## CoHfF$_6$ [Fm-3m, no. 225], neutral native Co interstitial, 32-atom supercell
GGA-PBEsol results
mean density of states in a window of roughly ±0.4 eV centred on E$_F$: 0.611 states/eV per atom
spin polarisation in the vicinity of the Fermi level: -99.93 %
net spin magnetisation per cell: 13 Bohr magnetons
largest local spin magnetic moment μ$_{spin}$: 2.431 Bohr magnetons

## Mg$_2$Sc$_2$Ag$_3$Zn [P-4m2, no. 115], neutral Ag-on-Sc antisite, 32-atom supercell
r²SCAN+SOC results
mean density of states in a window of roughly ±0.4 eV centred on E$_F$: 0.510 states/eV per atom

## Ti$_3$GaN$_2$ [P6$_3$/mmc, no. 194], Zr on the Ti site (3-fold site), 1-in-24 replacement
r²SCAN+rVV10 results
mean density of states in a window of roughly ±0.4 eV centred on E$_F$: 0.470 states/eV per atom

## Pd$_2$AuCu$_9$ [P4/mmm, no. 123], Pt on the Cu site (site 2 of 4), 1-in-36 replacement
BEEF-vdW results
mean density of states in a window of roughly ±0.4 eV centred on E$_F$: 0.312 states/eV per atom

## Zr$_2$CrZn [P4/mmm, no. 123], Ni on the Cr site, 1-in-8 replacement
BEEF-vdW results
mean density of states in a window of roughly ±0.4 eV centred on E$_F$: 1.001 states/eV per atom
spin polarisation in the vicinity of the Fermi level: -31.41 %
net spin magnetisation per cell: 10.88 Bohr magnetons
largest local spin magnetic moment μ$_{spin}$: 2.299 Bohr magnetons

## Th$_3$Pt$_4$ [R-3, no. 148], Ir on the Pt site (site 3 of 3), 12.5% Ir substitution
SCAN results
mean density of states in a window of roughly ±0.4 eV centred on E$_F$: 0.614 states/eV per atom

## AuAgSb [F-43m, no. 216], neutral Sb-on-Au antisite, 24-atom supercell
mBEEF results
mean density of states in a window of roughly ±0.4 eV centred on E$_F$: 0.342 states/eV per atom

## Sc3Si5 [P-62m]
GGA-PBEsol results
mean density of states in a window of roughly ±0.4 eV centred on E$_F$: 0.341 states/eV per atom

## Hf$_3$Zn$_3$N [Fd-3m, no. 227], In on the Hf site, 1-in-12 replacement
r²SCAN results
mean density of states in a window of roughly ±0.4 eV centred on E$_F$: 0.511 states/eV per atom

## ordered MoReS$_{2.5}$Te$_{1.5}$ [Pm, no. 6]
r²SCAN+rVV10 results
mean density of states in a window of roughly ±0.4 eV centred on E$_F$: 0.401 states/eV per atom

## Pt$_5$CuP [P4/mmm, no. 123]
GGA-PBEsol results
mean density of states in a window of roughly ±0.4 eV centred on E$_F$: 0.749 states/eV per atom

## Mg$_2$ScCu [P4mm, no. 99]
HSE results
mean density of states in a window of roughly ±0.4 eV centred on E$_F$: 0.428 states/eV per atom